Within DFT-PBEsol, the band of the bend of GeH bonded to Ge and two Si (4 modes per cell) at the reacting site before the step H* + H* → H2(g) (at the two atoms of one dimer (Ge-H and Ge-H)) on otherwise unpassivated Si(001)-2×1 surface (computational cell 2.4 nm² in area) (remark: not checked against measurements; rough, from few k-points) is found to have an infrared band strength per cell, summed over the two in-plane axes of 1400 km/mol.